## tausonite (SrTiO3)
PBE results
bulk modulus B: 169 GPa
observed: bulk modulus 174.1 GPa (perovskite, cubic, 298 K, adiabatic, from single-crystal elastic constants, ultrasonic pulse)

## MnCo3 [P-6m2]
SevenNet-0 (machine-learned potential) results
bulk modulus B: 209 GPa

## GaAl3O6 [R-3]
r²SCAN results
bulk modulus B: 206 GPa

## Cs2NaFeF6 [Fm-3m]
CHGNet 0.3.0 (machine-learned potential) results
bulk modulus B: 34 GPa